DFT results

unsupported 6-cation-layer Hf<sub>0.5</sub>Zr<sub>0.5</sub>O<sub>2</sub> (100) slab cleaved from the antipolar Pbca phase, 10.0 x 5.2 x 5.1 Å reference cell for hkl, interleaved Hf and Zr planes, top and bottom surfaces each with 1 HCl adsorbed per 27 Å² cell
functional: r2SCAN+rVV10
remark: not checked against measurements
interlayer spacing between cation layers 1 and 2 (numbered from the surface, averaged over both faces): 2.321 Å
interlayer spacing between cation layers 2 and 3 (numbered from the surface, averaged over both faces): 2.701 Å
interlayer spacing between cation layers 3 and 4 (numbered from the surface, averaged over both faces): 2.313 Å